{"compound": "hexagonal B4As3P", "space_group": "P63mc", "method": "r²SCAN+D4", "hole mass (harmonic mean over directions) [m_e]": 0.299}
{"compound": "triclinic Na2In2AsP", "space_group": "P-1", "method": "HSE06", "elastic Debye temperature [K]": 222.3}
{"compound": "trigonal KAgZrF6", "space_group": "P312", "method": "SevenNet-l3i5 (machine-learned potential)", "bulk modulus [GPa]": 21}
{"compound": "tetragonal Ca5Zn4Ga", "space_group": "P4/mmm", "method": "PBEsol", "bulk modulus [GPa]": 38}
{"compound": "CoRuPt2Ni3", "space_group": "Imm2", "method": "HISS", "density of states within about 0.4 eV of the Fermi level [states/eV per atom]": 0.297, "spin polarisation near the Fermi level [%]": -20.67, "largest spin moment on one atom [μB]": 2.419}
{"compound": "(10-10)-oriented hexagonal LaCuIn surface", "space_group": "P-62m", "system": "12.9 Å thick layer", "method": "PBEsol", "work function [eV]": 2.86}
{"compound": "orthorhombic NiAg2Cu5", "space_group": "Pmmm", "system": "zinc at the copper position (next to 2 Ag and 10 Cu), 1/20 substitution", "method": "r²SCAN", "substitution energy [eV]": -0.37}
{"compound": "(11-20)-oriented rhombohedral PbSnSSe surface", "space_group": "R3m", "system": "6.3 Å thick layer", "method": "r²SCAN", "remark": "doubtful: the cells may differ in a second way, such as a distortion that only some of them made, so their differences needn't come from the stated change", "electron affinity [eV]": 3.85}
{"compound": "tetragonal PtNi2Cu3Al6", "space_group": "I4mm", "system": "indium at the aluminum position (next to 6 Al, 2 Cu, 4 Ni and 2 Pt), In doping level: 4.17%", "method": "PBEsol", "density of states within about 0.4 eV of the Fermi level [states/eV per atom]": 0.282}
{"compound": "(010)-oriented monoclinic Ga2AlP3 surface", "space_group": "Cc", "system": "11.6 Å thick layer", "method": "vdW-DF-cx", "remark": "doubtful: it includes the strain energy of another functional's geometry", "surface energy [J/m2]": 1.08}
{"compound": "(11-20)-oriented hexagonal Ti4AuInC2 surface", "space_group": "P-6m2", "system": "7.7 Å thick layer", "method": "WC", "density of states within about 0.2 eV of the Fermi level [states/eV per atom]": 0.728}
{"compound": "InAlS2", "space_group": "C2/m", "method": "PBEsol", "volume [Å³/atom]": 24.7}
{"compound": "rhombohedral YMn3Al3GaO12", "space_group": "R-3", "method": "PBEsol", "remark": "not the ground state", "bulk modulus [GPa]": 221}
{"compound": "monoclinic Ga4AlAs2Sb3", "space_group": "Cm", "system": "neutral vacant gallium site (next to 1 As and 3 Sb), 30-site supercell, all Δμ = 0 relative to the elemental phases", "method": "PET-MAD-S 1.6 (machine-learned potential)", "formation energy [eV]": 2.61}
{"compound": "LaFe2Ga9", "space_group": "P6/mmm", "system": "neutral Ga interstitial, 24-atom cell", "method": "TASK", "density of states within about 0.4 eV of the Fermi level [states/eV per atom]": 0.255}
{"compound": "LaZr2CrN4", "space_group": "P21/m", "system": "P substituting for N (next to 1 Cr), 1 in 16", "method": "PBEsol", "density of states within about 0.4 eV of the Fermi level [states/eV per atom]": 0.477, "spin polarisation near the Fermi level [%]": 0.69, "net spin moment of the cell [μB]": 0.738, "largest spin moment on one atom [μB]": 0.548}
{"compound": "Ca3STe2", "space_group": "P63/mmc", "method": "HSE06", "lattice constant a [Å]": 4.294, "lattice constant c [Å]": 22.07, "density [g/cm³]": 3.840, "mean distance to the nearest neighbour [Å]": 3.066, "shortest distance between two atoms [Å]": 3.001}
{"compound": "monoclinic Zn2Hg2TeSe3", "space_group": "Cm", "method": "r²SCAN+D3(BJ)+SOC", "calculated band gap [eV]": 0.00}
{"compound": "monoclinic GaAl2As3", "space_group": "Pm", "system": "zinc at the aluminum position (site 4 of 4), Zn doping level: 12.5%", "method": "r²SCAN", "lattice constant a [Å]": 6.924, "lattice constant b [Å]": 4.002, "lattice constant c [Å]": 9.863, "mean distance from the doped site to its 4 nearest neighbours [Å]": 2.448, "change in volume per atom [%]": -0.242}
{"compound": "hexagonal LaPdP", "space_group": "P63/mmc", "system": "calcium at the lanthanum position, 1/8 substitution", "method": "r²SCAN", "lattice constant a [Å]": 4.258, "mean distance from the doped site to its 12 nearest neighbours [Å]": 3.162, "change in volume per atom [%]": -0.756}
{"compound": "monoclinic NbWO5", "space_group": "C2/c", "method": "r²SCAN", "volume [Å³/atom]": 12.1}
{"compound": "(110)-oriented monoclinic Ca2Ti3O8 surface", "space_group": "C2/m", "system": "5.2 Å thick layer", "method": "BEEF-vdW", "remark": "doubtful: it includes the strain energy of another functional's geometry", "surface energy [J/m2]": 0.79}
{"compound": "(100)-oriented orthorhombic Ag3BrI2 surface", "space_group": "Imm2", "system": "11.3 Å thick layer", "method": "HSE06", "calculated band gap [eV]": 2.66}
{"compound": "rhombohedral Yb2PdIr3", "space_group": "R-3m", "method": "SevenNet-l3i5 (machine-learned potential)", "formation energy [eV/atom]": -0.59}
{"compound": "monoclinic Pb3TeO4I2", "space_group": "C2", "system": "neutral iodine-on-lead antisite defect (site 2 of 3), 30 atoms/cell", "method": "r²SCAN", "mean outward shift of the defect site's first shell of neighbours [Å]": 0.296, "largest shift of a host atom [Å]": 0.314}
{"compound": "Ti2Ni-type Hf2Rh", "system": "zirconium at the hafnium position (6-fold site), 1/16 substitution", "method": "r²SCAN+SOC", "density of states within about 0.4 eV of the Fermi level [states/eV per atom]": 0.797}
{"compound": "Co2HfSi2", "space_group": "I4/mmm", "system": "Ir substituting for Hf, 1 in 5", "method": "r²SCAN+SOC", "density of states within about 0.4 eV of the Fermi level [states/eV per atom]": 0.502}
{"compound": "(10-10)-oriented rhombohedral Mg4Rh2PtAu surface", "space_group": "R-3m", "system": "6.4 Å thick layer", "method": "HSE06", "work function [eV]": 4.03}
{"compound": "(11-20)-oriented rhombohedral KInSbH surface", "space_group": "R3m", "system": "9.1 Å thick layer", "method": "MS-PBEl", "ionization potential [eV]": 3.97}
{"compound": "orthorhombic BaBF5", "space_group": "Pmn21", "system": "silicon at the boron position, 1/4 substitution", "method": "GW (G₀W₀@r²SCAN)", "calculated gap between filled and empty levels [eV]": 5.341}
{"compound": "monoclinic Cu2Ga4P2Se3S", "space_group": "C2", "method": "PET-OMAD-S (machine-learned potential)", "shear modulus (Hill average) [GPa]": 33.90, "Young's modulus (Hill average) [GPa]": 88.23, "highest zone-centre vibration of the computed cell [cm⁻¹]": 357.2, "energy of mixing from CuGa2PSe2 and CuGa2PS2 in the I-4m2 structure [meV/atom]": 0.364, "Poisson's ratio (Hill average)": 0.301, "longitudinal speed of sound in a polycrystal [km/s]": 4.886}
{"compound": "Cr3Si", "space_group": "Pm-3n", "method": "HISS", "density of states within about 0.4 eV of the Fermi level [states/eV per atom]": 0.433}